Computed values

When a full inhibitor layer of pyridine (bound by pyridine → C5H4N* + ½ H2) on bare W(110) surface (1.48 nm² slab cell, inhibitor loading 4.7 molecules/nm²) is calculated with r2SCAN+rVV10, the maximum pinhole diameter after loss of the most weakly bound molecule is 2.1 Å, the projected vdW area of the molecules per unit surface area, overlaps counted once is 0.95, the diameter of the largest pinhole in the layer is 1.1 Å and the mean h_top of the molecules, measured from the surface is 5.1 Å.
When a full inhibitor layer of 1,2,4-triazole (bound by triazole + OH* → C2H2N3* + H2O) on amorphous HfO2 with 6.7×10¹⁴ OH/cm² (1.19 nm² slab cell, inhibitor loading 4.2 molecules/nm²) is calculated with r2SCAN+rVV10 (remark: one patch of a glass that a learned potential made), the maximum pinhole diameter after loss of the most weakly bound molecule is 2.9 Å, the projected vdW area of the molecules per unit surface area, overlaps counted once is 0.83, the diameter of the largest pinhole in the layer is 1.8 Å and the mean h_top of the molecules, measured from the surface is 1.7 Å.
When a full inhibitor layer of (dimethylamino)trimethylsilane (bound by SiMe3(NMe2) + H* → SiC3H9* + C2H7N) on Si0.5Ge0.5(100)-(2×1), with one H on each dimer atom (1.22 nm² cell, 2.4 molecules per nm²) is calculated with r2SCAN+rVV10 (remark: this layer may not form), the maximum pinhole diameter after loss of the most weakly bound molecule is 4.3 Å, the projected vdW area of the molecules per unit surface area, overlaps counted once is 0.74, the diameter of the largest pinhole in the layer is 3.9 Å and the mean h_top of the molecules, measured from the surface is 4.4 Å.
When a full inhibitor layer of butanethiol (bound by BuSH + OH* → C4H9S* + H2O) on hydroxylated m-ZrO2(-111) with 4.5 bridging OH/nm² (1.33 nm² slab cell, inhibitor loading 3.0 molecules/nm²) is calculated with r2SCAN+rVV10, the maximum pinhole diameter after loss of the most weakly bound molecule is 3.6 Å, the projected vdW area of the molecules per unit surface area, overlaps counted once is 0.85, the diameter of the largest pinhole in the layer is 2.2 Å and the mean h_top of the molecules, measured from the surface is 4.5 Å.
When a full inhibitor layer of butylphosphonic acid (bound by BuPO3H2 + OH* → PC4H10O3* + H2O) on amorphous Ta2O5 with 4.7 OH per nm² (1.27 nm² cell, 4.7 molecules per nm²) is calculated with r2SCAN+rVV10 (remark: one patch of a glass that a learned potential made; sensitive to the site; the slab has a lower form), the maximum pinhole diameter after loss of the most weakly bound molecule is 1.3 Å, the projected vdW area of the molecules per unit surface area, overlaps counted once is 0.98, the diameter of the largest pinhole in the layer is 0.8 Å and the mean h_top of the molecules, measured from the surface is 6.4 Å.
When a full inhibitor layer of methanethiol (bound by MeSH → CH3S* + ½ H2) on bare Cu(111) (1.48 nm² cell, 6.1 molecules per nm²) is calculated with r2SCAN+rVV10, the maximum pinhole diameter after loss of the most weakly bound molecule is 2.9 Å, the projected vdW area of the molecules per unit surface area, overlaps counted once is 0.96, the diameter of the largest pinhole in the layer is 0.6 Å and the mean h_top of the molecules, measured from the surface is 4.1 Å.
When a full inhibitor layer of 1,3-dimethylimidazol-2-ylidene (bound by IMe → C5H7N2* + ½ H2) on bare Mo(110) surface (1.54 nm² slab cell, inhibitor loading 2.6 molecules/nm²) is calculated with r2SCAN+rVV10, the maximum pinhole diameter after loss of the most weakly bound molecule is 3.8 Å, the projected vdW area of the molecules per unit surface area, overlaps counted once is 0.88, the diameter of the largest pinhole in the layer is 1.5 Å and the mean h_top of the molecules, measured from the surface is 4.5 Å.
We ran r2SCAN+rVV10 on a full inhibitor layer of pyrrole (bound by pyrrole → C4H4N* + ½ H2) on bare TiN(100) (1.78 nm² cell, 3.9 molecules per nm²) and found that its maximum pinhole diameter after loss of the most weakly bound molecule is 3.9 Å, its projected vdW area of the molecules per unit surface area, overlaps counted once is 0.86, its diameter of the largest pinhole in the layer is 1.8 Å and its mean h_top of the molecules, measured from the surface is 4.4 Å.
We ran r2SCAN+rVV10 on a full inhibitor layer of 1-hexyne (bound by BuCCH + H* → C6H11*) on amorphous Al2O3 with 7.2×10¹⁴ OH/cm² (1.11 nm² slab cell, inhibitor loading 3.6 molecules/nm²) (remark: one patch of a glass that a learned potential made; sensitive to the site; the slab has a lower form; this layer may not form) and found that its maximum pinhole diameter after loss of the most weakly bound molecule is 3.0 Å, its projected vdW area of the molecules per unit surface area, overlaps counted once is 0.91, its diameter of the largest pinhole in the layer is 1.6 Å and its mean h_top of the molecules, measured from the surface is 5.3 Å.
When a full inhibitor layer of bis(dimethylamino)dimethylsilane (bound by SiMe2(NMe2)2 + H* → SiC4H12N* + C2H7N) on β-Si3N4(0001) surface with OH and NH densities of 6.0 and 6.0 nm⁻², respectively (1.50 nm² slab cell, inhibitor loading 2.0 molecules/nm²) is calculated with r2SCAN+rVV10 (remark: the slab has a lower form), the maximum pinhole diameter after loss of the most weakly bound molecule is 6.7 Å, the projected vdW area of the molecules per unit surface area, overlaps counted once is 0.85, the diameter of the largest pinhole in the layer is 1.3 Å and the mean h_top of the molecules, measured from the surface is 3.9 Å.
We ran r2SCAN+rVV10 on a full inhibitor layer of bis(dimethylamino)dimethylsilane (bound by SiMe2(NMe2)2 → SiC6H17N2* + ½ H2) on bare Pt(111) surface (1.67 nm² slab cell, inhibitor loading 1.2 molecules/nm²) (remark: another form might fill its gaps) and found that its maximum pinhole diameter after loss of the most weakly bound molecule is 7.9 Å, its projected vdW area of the molecules per unit surface area, overlaps counted once is 0.64, its diameter of the largest pinhole in the layer is 6.0 Å and its mean h_top of the molecules, measured from the surface is 5.2 Å.
When a full inhibitor layer of (dimethylamino)trimethylsilane (bound by SiMe3(NMe2) + H* → SiC3H9* + C2H7N) on hydroxylated hexagonal La2O3(0001) (10.0 OH/nm²) (1.20 nm² slab cell, inhibitor loading 2.5 molecules/nm²) is calculated with r2SCAN+rVV10 (remark: the slab has a lower form; this layer may not form), the maximum pinhole diameter after loss of the most weakly bound molecule is 6.1 Å, the projected vdW area of the molecules per unit surface area, overlaps counted once is 0.82, the diameter of the largest pinhole in the layer is 1.1 Å and the mean h_top of the molecules, measured from the surface is 3.6 Å.
When a full inhibitor layer of 3-hexyne (bound by hexyne + H* → C6H11*) on wz-CoO(0001) with 5.7 bridging OH nm⁻², as a model of the native oxide on cobalt (1.40 nm² slab cell, inhibitor loading 2.8 molecules/nm²) is calculated with r2SCAN+rVV10 (remark: this layer may not form), the maximum pinhole diameter after loss of the most weakly bound molecule is 4.4 Å, the projected vdW area of the molecules per unit surface area, overlaps counted once is 0.89, the diameter of the largest pinhole in the layer is 1.8 Å and the mean h_top of the molecules, measured from the surface is 4.0 Å.
We ran r2SCAN+rVV10 on a full inhibitor layer of isopropanol (bound by iPrOH → C3H7O* + ½ H2) on bare Ru(0001) surface (1.57 nm² slab cell, inhibitor loading 3.8 molecules/nm²) and found that its maximum pinhole diameter after loss of the most weakly bound molecule is 3.6 Å, its projected vdW area of the molecules per unit surface area, overlaps counted once is 0.88, its diameter of the largest pinhole in the layer is 2.4 Å and its mean h_top of the molecules, measured from the surface is 4.6 Å.
We ran r2SCAN+rVV10 on a full inhibitor layer of isopropanol (bound by iPrOH → C3H7O* + H*, opening a bond of the surface) on amorphous SiO2 with 4.1×10¹⁴ OH/cm² (1.45 nm² slab cell, inhibitor loading 1.4 molecules/nm²) (remark: one more molecule would fit; one patch of a glass that a learned potential made; sensitive to the site; the layer with a gap isn't in its best packing; the slab has a lower form; this layer may not form) and found that its maximum pinhole diameter after loss of the most weakly bound molecule is 10.6 Å.
We ran r2SCAN+rVV10 on a full inhibitor layer of acetic acid (bound by AcOH + OH* → C2H3O2* + H2O) on OH-terminated a-WO3 (4.1 OH/nm²) as a model for tungsten native oxide (1.46 nm² slab cell, inhibitor loading 3.4 molecules/nm²) (remark: another form might fill its gaps; one patch of a glass that a learned potential made) and found that its maximum pinhole diameter after loss of the most weakly bound molecule is 6.0 Å, its projected vdW area of the molecules per unit surface area, overlaps counted once is 0.59, its diameter of the largest pinhole in the layer is 6.4 Å and its mean h_top of the molecules, measured from the surface is 2.2 Å.
When a full inhibitor layer of aniline (bound by aniline + OH* → C6H6N* + H2O) on Cu2O(100) with 5.6 bridging OH per nm² (a model of copper's native oxide) (1.43 nm² cell, 4.2 molecules per nm²) is calculated with r2SCAN+rVV10, the maximum pinhole diameter after loss of the most weakly bound molecule is 2.6 Å, the projected vdW area of the molecules per unit surface area, overlaps counted once is 0.95, the diameter of the largest pinhole in the layer is 1.1 Å and the mean h_top of the molecules, measured from the surface is 4.6 Å.